Computed values

hybrid DFT (HSE06) gives hydrogen interstitial (H_i) in a-In-W-Zn-O with In:W:Zn = 3:1:2 (155-atom sample no. 1, Fermi level at the conduction band minimum, against ½H2) (remark: a learned potential made the glass; not checked against measurements; includes a lasting rearrangement of the glass) a formation energy at the energetically preferred site for a hydroxyl beside a pair of trapped electrons, net charge -1 of -0.45 eV.